Simulation summary

With HSE06+D3, we obtain for SeO$_{3}$ [Ama2, no. 40] an electron band mass of 0.62 m0.